First-principles data

| Formula | Symmetry | System | Method | Result | experimental value |
|---|---|---|---|---|---|
| monoclinic perovskite BiO3Sc | - | - | G0W0 from r2SCAN, with spin-orbit coupling where it matters, at 300 K | G0W0 hole density-of-states effective mass 4.74 m₀ | - |
| Cs4BaF6 | R-3c | - | DFT (r2SCAN) | volumetric mass density 4.56 g cm⁻³; ΔE vs. competing phases 54 meV per atom; E_coh 4.08 eV/atom | - |
| IrSr3 | Cmcm, no. 63 | - | r2SCAN, from the Fermi surface | directionally averaged Drude plasma energy 2.57 eV | - |
| Cu3Li2 | P-1, no. 2 | - | r2SCAN+rVV10 | magnetization M 0.00 μB per atom | - |
| F5MgV | C2/c, no. 15 | - | DFT (r2SCAN) | V/N 12.2 Å^3/atom | - |
| MoScSi | P4/nmm, no. 129 | start: r²SCAN | G0W0 from r2SCAN | excited-electron lifetime at 2 eV from one-shot GW 5.6 fs; hot-electron inelastic mean free path at 2 eV calculated with G0W0 1.7 nm; τh at 2 eV (G₀W₀) 7.3 fs; inelastic mean free path (IMFP) of 2 eV holes from G₀W₀ 2.3 nm; hot-electron inelastic mean free path at 5 eV calculated with G0W0 0.4 nm | - |
| FO4PSn | Pnma, no. 62 | - | DFT (r2SCAN) | ΔHf -2.29 eV/atom | - |
| NaNi4P2 | P42/mnm | - | DFT (r2SCAN) | K0 158 GPa | - |
| calcite-type BFeO3 | R-3c, no. 167 | - | PBEsol+DMFT at 600 K with no U on the anions, paramagnetic, at long wavelengths | long-wavelength refractive index from DMFT 1.83 | refractive index 2.1 (calcite type, single crystal, at 525 nm) |
| AlInO3 | P63/mmc, no. 194 | temperature: 300 | hybrid DFT (HSE06) | lattice part of the thermal conductivity parallel to c at room temperature (Boltzmann transport theory, HSE06 hybrid DFT) 24.50 W/m·K | - |
| antifluorite ORb2(110) surface | Fm-3m, no. 225 | - | r2SCAN+rVV10 | γ_surf 0.37 J/m^2 | - |
| AsBa3P2 | P-62m, no. 189 | - | strained cells' levels (r2SCAN, without spin-orbit coupling) | deformation potential Ξ of the conduction band 3.1 eV | - |